DFT results

We ran HSE06@PBE on w-AlN (+1% isotropic strain within the (0001) plane) and found that its theoretical smallest valence-to-conduction band gap at the same k-point is 5.326 eV. In the lab, unstrained AlN (2H, P63mc) shows a band gap of 6.2 eV (direct). When tetragonal CdSc2Se4 in I-4 is calculated with DFT (LDA), the theoretical smallest valence-to-conduction band gap at the same k-point is 2.260 eV.